Simulation summary

formula	space group	system	functional	remark	result
ScGe2SbSeS4	Cm, no. 8	-	MACE-MPA-0 (machine-learned potential)	-	volume per atom 24 Å³/atom
BeGeN2	I-42d, no. 122	-	PET-OMat-S (machine-learned potential)	-	lowest ω_opt(Γ) (< 0 if imaginary) 250.2 cm⁻¹
HgCd3S2Se2	Pmm2	-	MACE-MPA-0 (machine-learned potential)	-	heat of formation -0.5 eV/atom
Na2InGaSe4	I-4, no. 82	under 1.5 GPa pressure	DFT (r2SCAN)	-	lowest ω_opt(Γ) (< 0 if imaginary) 53.81 cm⁻¹
RhCu2	C2/m	-	DFT (r2SCAN)	-	lowest ω_opt(Γ) (< 0 if imaginary) 107.7 cm⁻¹
In2AlAs2N	Imm2, no. 44	-	PET-OMat-S (machine-learned potential)	-	B0 73 GPa
K2LiTlI4	P2/m, no. 10	-	sX-LDA	-	calculated energy gap 3.5 eV
Ga5N2As2Sb	R3m, no. 160	+1% (0001) biaxial strain	DFT (r2SCAN)	-	volume per atom 19 Å³/atom
Na2NiO2	R-3m, no. 166	-	DFT (r2SCAN)	-	heat of formation -1.1 eV/atom
AuPdSb	F-43m, no. 216	-	DFT-PBEsol	-	lowest ω_opt(Γ) (< 0 if imaginary) 100.9 cm⁻¹
Hf2RuRh	Fm-3m, no. 225	same cell size and shape as Ti2RuRh	hybrid DFT (HSE06)	-	calculated energy gap 0.0 eV
MgPbSnS3	P3m1, no. 156	-	DFT-PBEsol	without LO-TO splitting	top zone-centre optical mode 275 cm⁻¹
Au2Ga2SeS3	Cm, no. 8	-	DFT (r2SCAN)	-	calculated Eg^dir 1.958 eV
Li2InAlSe4	I-4, no. 82	-	hybrid DFT (HSE06)	-	calculated Eg^dir 3.202 eV
BiRhI6	C2, no. 5	-	rVV10	-	calculated energy gap 0.9 eV
Mg5S4Se	C2/m	-	AM05	-	calculated energy gap 2.4 eV